Relaxed structures from a DFT study of HCl adsorbed on Si-terminated IrSi(011) (axes b < a < c) precovered with 8.9 Cl per nm²

They can include metastable forms and reference structures, such as a clean host or a free molecule. Learned potentials proposed many of the starting structures, and made any amorphous part.

A slab (Cl15HIr48Si48), relaxed in rev-vdW-DF2 with the first 48 atoms held:
112
Lattice="13.176 0 0 -5.5698 11.9409 0 0 0 25" pbc="T T F"
Si 6.923 2.416 6
Si -0.296 2.818 6
Si 2.237 5.401 6
Si 8.194 5.803 6
Si -2.449 8.386 6
Si 3.507 8.788 6
Si 6.04 11.371 6
Si -1.179 11.774 6
Ir 0.398 0.6 6.788
Ir 4.62 2.107 6.788
Ir 8.888 3.585 6.788
Ir -0.066 5.092 6.788
Ir 4.201 6.571 6.788
Ir 8.423 8.078 6.788
Ir -0.485 9.556 6.788
Ir 3.737 11.063 6.788
Ir 6.696 0.194 7.05
Ir 10.963 1.672 7.05
Ir 2.009 3.179 7.05
Ir 6.277 4.657 7.05
Ir -2.677 6.164 7.05
Ir 1.59 7.643 7.05
Ir 5.812 9.15 7.05
Ir -3.096 10.628 7.05
Si 2.703 0.961 7.837
Si 8.66 1.364 7.837
Si 11.193 3.947 7.837
Si 3.973 4.349 7.837
Si 6.506 6.932 7.837
Si -0.713 7.334 7.837
Si 1.82 9.917 7.837
Si 7.777 10.319 7.837
Si 12.434 0.724 8.916
Si 5.215 1.126 8.916
Si 7.747 3.709 8.916
Si 0.528 4.111 8.916
Si 3.061 6.694 8.916
Si 9.018 7.096 8.916
Si -1.625 9.68 8.916
Si 4.331 10.082 8.916
Ir 10.131 0.415 9.704
Ir 1.222 1.894 9.704
Ir 5.444 3.401 9.704
Ir 9.712 4.879 9.704
Ir 0.758 6.386 9.704
Ir 5.025 7.864 9.704
Ir -3.929 9.371 9.704
Ir 0.339 10.849 9.704
Ir 7.521 1.497 9.946
Ir -1.376 2.981 9.904
Ir 7.12 5.962 9.882
Ir 6.656 10.459 9.942
Ir 3.328 0.009 9.982
Ir 2.838 4.493 9.958
Ir -1.838 7.474 9.95
Ir 2.435 8.966 9.987
Si 4.833 5.638 10.729
Si 3.526 2.296 10.779
Si 9.498 2.647 10.809
Si -1.174 5.253 10.772
Si 7.339 8.225 10.759
Si 0.144 8.628 10.786
Si 2.622 11.268 10.78
Si -4.52 11.603 10.752
Si 1.416 5.507 11.821
Si 3.95 8.055 11.82
Si -3.252 8.491 11.823
Si -0.675 11.093 11.85
Si 0.163 2.128 11.862
Si 6.17 2.518 11.875
Si 8.633 5.055 11.861
Si 5.247 11.497 11.853
Ir 11.045 1.846 12.547
Ir 6.302 4.82 12.463
Ir 5.923 9.261 12.505
Ir 2.126 3.317 12.613
Ir -2.579 6.296 12.562
Ir 1.664 7.748 12.617
Ir -2.999 10.752 12.603
Ir 6.855 0.329 12.686
Ir 4.192 1.372 12.824
Ir 3.314 10.277 12.787
Ir 7.537 11.834 12.753
Ir 8.471 2.91 12.933
Ir -0.5 4.383 12.857
Ir 3.774 5.88 12.853
Ir 7.984 7.347 12.854
Ir -0.902 8.874 12.874
Si 9.186 0.638 13.649
Si 8.111 9.632 13.636
Si 1.906 0.976 13.659
Si 4.404 3.665 13.653
Si -0.385 6.657 13.708
Si 5.806 6.843 13.747
Si 1.106 9.929 13.713
Si 10.499 3.907 13.753
Cl 4.695 9.447 14.648
Cl 0.915 3.668 14.731
Cl 9.355 6.527 14.717
Cl 2.494 6.752 14.725
Cl -2.199 9.795 14.735
Cl 5.577 0.661 14.821
H 6.658 2.252 15.342
Cl 7.553 3.252 15.385
Cl 9.47 0.496 15.695
Cl 1.961 0.866 15.726
Cl 4.283 3.668 15.73
Cl 7.898 9.757 15.69
Cl 10.716 3.809 15.812
Cl -0.517 6.703 15.773
Cl 5.917 6.731 15.808
Cl 1.225 9.829 15.778

A slab (Cl15HIr48Si48), relaxed in rev-vdW-DF2 with the first 48 atoms held:
112
Lattice="13.176 0 0 -5.5698 11.9409 0 0 0 25" pbc="T T F"
Si 6.923 2.416 6
Si -0.296 2.818 6
Si 2.237 5.401 6
Si 8.194 5.803 6
Si -2.449 8.386 6
Si 3.507 8.788 6
Si 6.04 11.371 6
Si -1.179 11.774 6
Ir 0.398 0.6 6.788
Ir 4.62 2.107 6.788
Ir 8.888 3.585 6.788
Ir -0.066 5.092 6.788
Ir 4.201 6.571 6.788
Ir 8.423 8.078 6.788
Ir -0.485 9.556 6.788
Ir 3.737 11.063 6.788
Ir 6.696 0.194 7.05
Ir 10.963 1.672 7.05
Ir 2.009 3.179 7.05
Ir 6.277 4.657 7.05
Ir -2.677 6.164 7.05
Ir 1.59 7.643 7.05
Ir 5.812 9.15 7.05
Ir -3.096 10.628 7.05
Si 2.703 0.961 7.837
Si 8.66 1.364 7.837
Si 11.193 3.947 7.837
Si 3.973 4.349 7.837
Si 6.506 6.932 7.837
Si -0.713 7.334 7.837
Si 1.82 9.917 7.837
Si 7.777 10.319 7.837
Si 12.434 0.724 8.916
Si 5.215 1.126 8.916
Si 7.747 3.709 8.916
Si 0.528 4.111 8.916
Si 3.061 6.694 8.916
Si 9.018 7.096 8.916
Si -1.625 9.68 8.916
Si 4.331 10.082 8.916
Ir 10.131 0.415 9.704
Ir 1.222 1.894 9.704
Ir 5.444 3.401 9.704
Ir 9.712 4.879 9.704
Ir 0.758 6.386 9.704
Ir 5.025 7.864 9.704
Ir -3.929 9.371 9.704
Ir 0.339 10.849 9.704
Ir -1.367 2.981 9.881
Ir 2.835 4.493 9.88
Ir 7.527 1.527 9.995
Ir 7.111 5.97 9.962
Ir -1.834 7.493 9.986
Ir 2.438 8.964 9.993
Ir 6.644 10.453 9.951
Ir -2.245 11.938 9.985
Si 3.501 2.291 10.74
Si 9.533 2.664 10.712
Si -1.181 5.263 10.746
Si -4.526 11.604 10.744
Si 4.806 5.629 10.772
Si 7.325 8.251 10.768
Si 0.162 8.622 10.785
Si 2.618 11.267 10.762
Si 6.051 2.493 11.841
Si 8.622 5.083 11.824
Si 3.941 8.043 11.827
Si -3.271 8.51 11.841
Si -0.73 11.055 11.846
Si 0.126 2.111 11.898
Si 1.397 5.484 11.862
Si 5.212 11.455 11.86
Ir 10.978 1.821 12.448
Ir 2.133 3.283 12.479
Ir 6.776 0.29 12.642
Ir 6.339 4.766 12.572
Ir -2.608 6.265 12.594
Ir 1.656 7.743 12.62
Ir 5.896 9.239 12.571
Ir -0.521 4.322 12.747
Ir -3.027 10.772 12.659
Ir 7.486 11.8 12.716
Ir 8.384 2.838 12.786
Ir 7.98 7.359 12.846
Ir -0.956 8.82 12.845
Ir 3.275 10.278 12.777
Ir 4.143 1.384 12.856
Ir 3.744 5.848 12.867
Si 9.117 0.654 13.627
Si 1.799 1.085 13.621
Si 10.435 3.87 13.632
Si 4.197 3.644 13.728
Si -0.375 6.569 13.669
Si 5.752 6.917 13.687
Si 8.111 9.64 13.656
Si 1.051 9.918 13.696
Cl 5.53 0.663 14.735
Cl 7.16 3.765 14.686
Cl 9.368 6.587 14.719
Cl 2.488 6.776 14.747
Cl 4.666 9.573 14.688
Cl -2.188 9.804 14.751
Cl 9.23 0.623 15.685
Cl 1.487 1.289 15.651
Cl 10.646 3.755 15.68
Cl -0.491 6.564 15.733
Cl 7.916 9.791 15.709
Cl 4.105 3.668 15.79
Cl 5.876 6.795 15.765
Cl 1.16 9.825 15.753
H 4.143 7.919 17.167
Cl 3.571 8.45 18.203

A slab (Cl15HIr48Si48), relaxed in rev-vdW-DF2 with the first 48 atoms held:
112
Lattice="13.176 0 0 -5.5698 11.9409 0 0 0 25" pbc="T T F"
Si 6.923 2.416 6
Si -0.296 2.818 6
Si 2.237 5.401 6
Si 8.194 5.803 6
Si -2.449 8.386 6
Si 3.507 8.788 6
Si 6.04 11.371 6
Si -1.179 11.774 6
Ir 0.398 0.6 6.788
Ir 4.62 2.107 6.788
Ir 8.888 3.585 6.788
Ir -0.066 5.092 6.788
Ir 4.201 6.571 6.788
Ir 8.423 8.078 6.788
Ir -0.485 9.556 6.788
Ir 3.737 11.063 6.788
Ir 6.696 0.194 7.05
Ir 10.963 1.672 7.05
Ir 2.009 3.179 7.05
Ir 6.277 4.657 7.05
Ir -2.677 6.164 7.05
Ir 1.59 7.643 7.05
Ir 5.812 9.15 7.05
Ir -3.096 10.628 7.05
Si 2.703 0.961 7.837
Si 8.66 1.364 7.837
Si 11.193 3.947 7.837
Si 3.973 4.349 7.837
Si 6.506 6.932 7.837
Si -0.713 7.334 7.837
Si 1.82 9.917 7.837
Si 7.777 10.319 7.837
Si 12.434 0.724 8.916
Si 5.215 1.126 8.916
Si 7.747 3.709 8.916
Si 0.528 4.111 8.916
Si 3.061 6.694 8.916
Si 9.018 7.096 8.916
Si -1.625 9.68 8.916
Si 4.331 10.082 8.916
Ir 10.131 0.415 9.704
Ir 1.222 1.894 9.704
Ir 5.444 3.401 9.704
Ir 9.712 4.879 9.704
Ir 0.758 6.386 9.704
Ir 5.025 7.864 9.704
Ir -3.929 9.371 9.704
Ir 0.339 10.849 9.704
Ir -1.369 2.98 9.881
Ir 2.837 4.494 9.882
Ir 6.643 10.453 9.948
Ir 7.526 1.525 9.989
Ir 7.112 5.971 9.967
Ir -1.835 7.491 9.978
Ir 2.437 8.964 9.997
Ir -2.244 11.939 9.986
Si 3.5 2.292 10.738
Si 9.528 2.663 10.714
Si -1.18 5.262 10.743
Si -4.527 11.605 10.743
Si 4.808 5.629 10.773
Si 7.324 8.253 10.764
Si 0.158 8.62 10.787
Si 2.618 11.267 10.759
Si 6.056 2.491 11.839
Si 8.621 5.08 11.825
Si 3.939 8.036 11.828
Si -3.27 8.508 11.839
Si -0.728 11.053 11.845
Si 0.125 2.108 11.899
Si 1.397 5.48 11.861
Si 5.211 11.454 11.858
Ir 10.977 1.817 12.447
Ir 2.132 3.278 12.481
Ir 6.782 0.291 12.637
Ir 6.335 4.759 12.578
Ir -2.606 6.268 12.584
Ir 1.653 7.737 12.623
Ir 5.895 9.237 12.56
Ir -0.524 4.32 12.745
Ir -3.028 10.767 12.657
Ir 7.485 11.797 12.715
Ir 4.144 1.374 12.849
Ir 8.393 2.844 12.798
Ir 7.974 7.35 12.838
Ir 3.273 10.27 12.773
Ir 3.74 5.845 12.865
Ir -0.948 8.828 12.851
Si 9.117 0.651 13.624
Si 1.8 1.08 13.617
Si 10.44 3.867 13.64
Si 8.106 9.634 13.649
Si 4.202 3.639 13.713
Si -0.379 6.569 13.666
Si 5.751 6.909 13.701
Si 1.057 9.915 13.7
Cl 5.529 0.653 14.731
Cl 7.157 3.761 14.693
Cl 9.363 6.575 14.709
Cl 2.483 6.765 14.749
Cl 4.657 9.562 14.678
Cl -2.195 9.802 14.752
Cl 9.237 0.623 15.683
Cl 1.503 1.258 15.652
Cl 10.67 3.755 15.684
Cl -0.507 6.578 15.726
Cl 7.911 9.783 15.702
Cl 4.125 3.655 15.789
Cl 5.849 6.805 15.765
Cl 1.167 9.826 15.763
H 1.808 4.072 16.928
Cl 1.098 4.179 18.006

A slab (Cl15HIr48Si48), relaxed in rev-vdW-DF2 with the first 48 atoms held:
112
Lattice="13.176 0 0 -5.5698 11.9409 0 0 0 25" pbc="T T F"
Si 6.923 2.416 6
Si -0.296 2.818 6
Si 2.237 5.401 6
Si 8.194 5.803 6
Si -2.449 8.386 6
Si 3.507 8.788 6
Si 6.04 11.371 6
Si -1.179 11.774 6
Ir 0.398 0.6 6.788
Ir 4.62 2.107 6.788
Ir 8.888 3.585 6.788
Ir -0.066 5.092 6.788
Ir 4.201 6.571 6.788
Ir 8.423 8.078 6.788
Ir -0.485 9.556 6.788
Ir 3.737 11.063 6.788
Ir 6.696 0.194 7.05
Ir 10.963 1.672 7.05
Ir 2.009 3.179 7.05
Ir 6.277 4.657 7.05
Ir -2.677 6.164 7.05
Ir 1.59 7.643 7.05
Ir 5.812 9.15 7.05
Ir -3.096 10.628 7.05
Si 2.703 0.961 7.837
Si 8.66 1.364 7.837
Si 11.193 3.947 7.837
Si 3.973 4.349 7.837
Si 6.506 6.932 7.837
Si -0.713 7.334 7.837
Si 1.82 9.917 7.837
Si 7.777 10.319 7.837
Si 12.434 0.724 8.916
Si 5.215 1.126 8.916
Si 7.747 3.709 8.916
Si 0.528 4.111 8.916
Si 3.061 6.694 8.916
Si 9.018 7.096 8.916
Si -1.625 9.68 8.916
Si 4.331 10.082 8.916
Ir 10.131 0.415 9.704
Ir 1.222 1.894 9.704
Ir 5.444 3.401 9.704
Ir 9.712 4.879 9.704
Ir 0.758 6.386 9.704
Ir 5.025 7.864 9.704
Ir -3.929 9.371 9.704
Ir 0.339 10.849 9.704
Ir 7.521 1.493 9.941
Ir 7.124 5.966 9.876
Ir -1.848 7.487 9.882
Ir 3.324 0.002 9.97
Ir -1.373 2.983 10.017
Ir 2.843 4.508 9.992
Ir 2.432 8.965 9.982
Ir 6.658 10.482 9.994
Si -1.199 5.291 10.713
Si 4.855 5.644 10.692
Si 7.315 8.242 10.738
Si 3.521 2.291 10.761
Si 9.488 2.653 10.827
Si 0.122 8.625 10.759
Si 2.616 11.261 10.771
Si -4.512 11.604 10.764
Si 0.133 2.059 11.836
Si 1.358 5.462 11.826
Si 3.929 8.045 11.818
Si -0.717 11.043 11.835
Si 5.2 11.481 11.842
Si 6.143 2.494 11.865
Si 8.615 5.059 11.904
Si -3.29 8.449 11.861
Ir 6.268 4.806 12.435
Ir -2.549 6.245 12.475
Ir 6.806 0.291 12.634
Ir 2.083 3.248 12.605
Ir 1.627 7.724 12.581
Ir 5.884 9.223 12.578
Ir -3.022 10.727 12.584
Ir 11.028 1.776 12.703
Ir 3.675 5.814 12.748
Ir 7.971 7.282 12.733
Ir 4.18 1.341 12.79
Ir -0.54 4.301 12.779
Ir -0.954 8.83 12.836
Ir 3.28 10.272 12.793
Ir 7.522 11.769 12.815
Ir 8.405 2.871 12.896
Si 4.37 3.648 13.613
Si 5.741 6.849 13.619
Si 9.033 0.619 13.687
Si 1.937 0.941 13.655
Si 10.368 4.08 13.665
Si -0.469 6.613 13.667
Si 8.111 9.531 13.65
Si 1.065 9.874 13.686
Cl 0.844 3.661 14.69
Cl 2.504 6.754 14.674
Cl 4.681 9.535 14.687
Cl -2.199 9.77 14.72
Cl 5.528 0.618 14.784
Cl 11.958 0.845 14.759
H 6.566 2.256 15.312
Cl 7.436 3.273 15.352
Cl 2.027 0.851 15.722
Cl 4.211 3.681 15.687
Cl 10.382 4.232 15.729
Cl -0.509 6.657 15.731
Cl 5.928 6.717 15.672
Cl 7.997 9.52 15.717
Cl 8.99 0.476 15.757
Cl 1.145 9.761 15.75
